| Compound | Case | Method | Remark | Result |
|---|---|---|---|---|
| amorphous In-Ga-O with In:Ga = 1:5 | Ga atom (bonded to 5 O; 3.50 Å from the defect) at interstitial H (charge -1; as H on metal; nearest metals Ga at 1.7 Å, Ga at 1.8 Å, Ga at 2.3 Å, Ga at 2.8 Å and In at 3.3 Å) | DFT (r2SCAN) | not checked against measurements; a learned potential made the glass; usually not the lowest form at this charge; without the cell's charged background, about 0.2 eV higher per unit of positive charge; with the core hole its sign may differ | initial-state Ga 1s core-level binding energy shift relative to the Ga average in the defect-free film -0.07 eV; defect-induced initial-state shift in the Ga 1s binding energy of the same atom -0.12 eV |
| amorphous In-Ga-O with In:Ga = 3:1 | Ga atom (bonded to 4 O; 3.39 Å from the defect) at an O vacancy holding one H (charge -1; as H on metal; the missing O was bonded to 2 In and 1 Ga; nearest metals In at 2.0 Å, In at 2.0 Å, In at 3.4 Å, In at 3.4 Å and In at 3.5 Å) | DFT (r2SCAN) | not checked against measurements; a learned potential made the glass; metals trap two of the electrons, and in HSE06 such forms are almost never as stable as charge +1; without the cell's charged background, about 0.2 eV higher per unit of positive charge; with the core hole its sign may differ | initial-state Ga 1s core-level binding energy shift relative to the Ga average in the defect-free film -0.36 eV; defect-induced initial-state shift in the Ga 1s binding energy of the same atom -0.28 eV |
| amorphous Ga-Zn-O with Ga:Zn = 1:2 | Ga atom (bonded to 4 O; 3.89 Å from the defect) at interstitial H (charge -1; as H on metal; nearest metals Zn at 1.6 Å, Zn at 1.7 Å, Zn at 2.9 Å, Ga at 3.0 Å and Zn at 3.2 Å) | DFT (r2SCAN) | not checked against measurements; a learned potential made the glass; usually not the lowest form at this charge; without the cell's charged background, about 0.2 eV higher per unit of positive charge; with the core hole its sign may differ | initial-state Ga 1s core-level binding energy shift relative to the Ga average in the defect-free film -0.11 eV; defect-induced initial-state shift in the Ga 1s binding energy of the same atom 0.01 eV |
| amorphous In-Ga-Zn-O (In:Ga:Zn = 2:2:1) | Ga atom (bonded to 4 O; 3.28 Å from the defect) at interstitial H (charge +1; as a hydroxyl; nearest metals Ga at 2.2 Å, Ga at 2.5 Å, Ga at 2.7 Å, In at 2.8 Å and Ga at 3.3 Å) | DFT (r2SCAN) | not checked against measurements; a learned potential made the glass; without the cell's charged background, about 0.2 eV higher per unit of positive charge; with the core hole its sign may differ | initial-state Ga 1s core-level binding energy shift relative to the Ga average in the defect-free film 0.14 eV; defect-induced initial-state shift in the Ga 1s binding energy of the same atom 0.03 eV |
| amorphous In-Ga-Zn-O (In:Ga:Zn = 1:3:6) | Ga atom (bonded to 4 O; 2.81 Å from the defect) at an O vacancy (charge +2; the missing O was bonded to 1 In, 2 Ga and 1 Zn; nearest metals Zn at 2.3 Å, In at 2.6 Å, Ga at 2.8 Å, Ga at 2.9 Å and Ga at 3.1 Å) | DFT (r2SCAN) | not checked against measurements; a learned potential made the glass; without the cell's charged background, about 0.2 eV higher per unit of positive charge; with the core hole its sign may differ | initial-state Ga 1s core-level binding energy shift relative to the Ga average in the defect-free film 0.30 eV; defect-induced initial-state shift in the Ga 1s binding energy of the same atom -0.12 eV |
| amorphous In-Ga-Zn-O (In:Ga:Zn = 5:1:3) | Ga atom (bonded to 4 O; 2.94 Å from the defect) at an O vacancy (charge +2; the missing O was bonded to 2 In, 1 Ga and 1 Zn; nearest metals In at 2.3 Å, In at 2.3 Å, Zn at 2.5 Å, Ga at 2.9 Å and In at 3.3 Å) | DFT (r2SCAN) | not checked against measurements; a learned potential made the glass; the structure isn't a minimum in HSE06; includes a lasting rearrangement of the glass; without the cell's charged background, about 0.2 eV higher per unit of positive charge; with the core hole its sign may differ | initial-state Ga 1s core-level binding energy shift relative to the Ga average in the defect-free film 0.27 eV; defect-induced initial-state shift in the Ga 1s binding energy of the same atom 0.08 eV |
| amorphous Ga-Zn-O with Ga:Zn = 2:1 | Ga atom (neighbours O at 1.86, 1.88, 1.95 and 2.02 Å; H at 1.74 Å; nearest metal Ga at 2.86 Å; 1.63 Å from the defect) at an O vacancy holding two H (charge +2; as one H on metal and a hydroxyl; the missing O was bonded to 3 Ga; nearest metals Ga at 1.6 Å, Ga at 2.0 Å, Ga at 2.7 Å, Ga at 3.4 Å and Ga at 3.4 Å) | DFT (r2SCAN) | not checked against measurements; a learned potential made the glass; includes a lasting rearrangement of the glass; without the cell's charged background, about 0.2 eV higher per unit of positive charge; with the core hole its sign may differ | initial-state Ga 1s core-level binding energy shift relative to the Ga average in the defect-free film 0.61 eV; defect-induced initial-state shift in the Ga 1s binding energy of the same atom 0.18 eV |
| amorphous In-Ga-Zn-O (In:Ga:Zn = 4:1:1) | Ga atom (bonded to 4 O; to 5 O without the defect; 2.85 Å from the defect) at an O vacancy (charge 0; the missing O was bonded to 2 In and 1 Ga; nearest metals In at 1.6 Å, In at 1.8 Å, Ga at 2.8 Å, In at 3.2 Å and In at 3.9 Å) | DFT (r2SCAN) | not checked against measurements; a learned potential made the glass; includes a lasting rearrangement of the glass; with the core hole its sign may differ | initial-state Ga 1s core-level binding energy shift relative to the Ga average in the defect-free film 0.18 eV; defect-induced initial-state shift in the Ga 1s binding energy of the same atom 0.34 eV |
| amorphous In-Ga-Zn-O (In:Ga:Zn = 5:1:6) | Ga atom (neighbours O at 1.83, 1.83, 1.85 and 1.91 Å; nearest metal Zn at 3.12 Å), undefected host, quenched structure no. 1 | DFT (r2SCAN) | not checked against measurements; a learned potential made the glass | initial-state Ga 1s core-level binding energy shift relative to the Ga average in the defect-free film -0.17 eV |
| amorphous Ga$_2$O$_3$ | Ga atom (bonded to 4 O; 3.13 Å from the defect) at an O vacancy (charge 0; the missing O was bonded to 3 Ga; nearest metals Ga at 1.1 Å, Ga at 1.7 Å, Ga at 2.6 Å, Ga at 3.1 Å and Ga at 3.5 Å) | DFT (r2SCAN) | not checked against measurements; a learned potential made the glass; with the core hole its sign may differ | initial-state Ga 1s core-level binding energy shift relative to the Ga average in the defect-free film 0.33 eV; defect-induced initial-state shift in the Ga 1s binding energy of the same atom 0.20 eV |
| amorphous In-Ga-O with In:Ga = 2:1 | Ga atom (bonded to 5 O; 3.84 Å from the defect) at an O vacancy (charge 0; the missing O was bonded to 4 In; nearest metals In at 1.9 Å, In at 2.1 Å, In at 2.2 Å, In at 2.6 Å and In at 3.6 Å) | DFT (r2SCAN) | not checked against measurements; a learned potential made the glass; it may ionize in a larger cell; with the core hole its sign may differ | initial-state Ga 1s core-level binding energy shift relative to the Ga average in the defect-free film -0.16 eV; defect-induced initial-state shift in the Ga 1s binding energy of the same atom 0.04 eV |
| amorphous Ga-Zn-O with Ga:Zn = 5:1 | Ga atom (bonded to 4 O; 3.25 Å from the defect) at interstitial H (charge -1; as H on metal; nearest metals Ga at 1.5 Å, Ga at 2.0 Å, Ga at 3.2 Å, Zn at 3.3 Å and Ga at 3.6 Å) | DFT (r2SCAN) | not checked against measurements; a learned potential made the glass; usually not the lowest form at this charge; includes a lasting rearrangement of the glass; without the cell's charged background, about 0.2 eV higher per unit of positive charge; with the core hole its sign may differ | initial-state Ga 1s core-level binding energy shift relative to the Ga average in the defect-free film -0.28 eV; defect-induced initial-state shift in the Ga 1s binding energy of the same atom 0.16 eV |